We ran r²SCAN+rVV10 on the etch step *AlCl + HCl(g) → *AlCl-Cl + H (on 1 N), where Cl is shared with Al (HCl splitting its H-Cl bond; once the site has reacted with 1 HCl) on clean AlN(10-10) surface (0.93 nm² cell) (remark: the molecule first splits at other atoms; the saddle covers only a later part of the step) and found that its Al-Cl distance at the transition state (a bond that the reaction forms) is 2.53 Å and its scissile Cl–H bond length in the transition structure is 2.95 angstrom.